First-principles data

Compound & Symmetry & Functional & Result & experimental value \\
\hline
RbYMg2Se4 & R-3m & r²SCAN+rVV10 & ρ$_{calc}$ 3.95 g/cm^3; energy above the convex hull of competing phases 44 meV/atom; cohesive energy 4.17 eV per atom & - \\
copper scandium sulfide (CuScS$_2$) & R3m & r²SCAN & ρ$_{calc}$ 3.62 g/cm^3; energy above the convex hull of competing phases 56 meV/atom; cohesive energy 4.89 eV per atom & - \\
GdPtAu & Pnma & r²SCAN & ρ$_{calc}$ 14.58 g/cm^3; energy above the convex hull of competing phases 2 meV/atom; cohesive energy 5.38 eV per atom; DOS at the Fermi level 0.38 per eV per atom & - \\
elpasolite Cs$_2$LiGdBr$_6$ & - & GGA-PBE & ρ$_{calc}$ 4.23 g/cm^3; energy above the convex hull of competing phases 3 meV/atom; cohesive energy 3.35 eV per atom & - \\
LiAg2NiSbO5 & C2/m & r²SCAN+U & ρ$_{calc}$ 6.30 g/cm^3; energy above the convex hull of competing phases 10 meV/atom & - \\
rhenium carbide (Re$_3$C) & P$\bar{3}$m1 & r²SCAN & ρ$_{calc}$ 19.20 g/cm^3; energy above the convex hull of competing phases 10 meV/atom; cohesive energy 7.61 eV per atom; DOS at the Fermi level 0.38 per eV per atom & - \\
CdMoTeO6 & P-421m & r²SCAN+rVV10 & ρ$_{calc}$ 5.76 g/cm^3; cohesive energy 4.67 eV per atom & density = 5.59 g/cm³ (tetragonal, directly measured density) \\
Ti-V-Cu compound Ti$_2$V$_3$Cu & R$\bar{3}$m & GGA-PBEsol & ρ$_{calc}$ 6.17 g/cm^3; DOS at the Fermi level 1.12 per eV per atom & - \\
cesium rubidium thallium selenide (CsRb$_2$TlSe$_2$) & P2$_1$/m & r²SCAN+rVV10 & ρ$_{calc}$ 5.04 g/cm^3; cohesive energy 2.79 eV per atom & - \\
manganese iron selenide (MnFeSe$_2$) & Ibam & r²SCAN & ρ$_{calc}$ 4.69 g/cm^3; energy above the convex hull of competing phases 66 meV/atom; cohesive energy 3.85 eV per atom & - \\
barium calcium aluminum fluoride (BaCaAlF$_7$) & C2/m & r²SCAN & ρ$_{calc}$ 4.16 g/cm^3; energy above the convex hull of competing phases -3 meV/atom; cohesive energy 5.51 eV per atom & - \\
BeSiO$_3$ & Aem2 & r²SCAN & ρ$_{calc}$ 2.70 g/cm^3; energy above the convex hull of competing phases 26 meV/atom; cohesive energy 6.39 eV per atom & - \\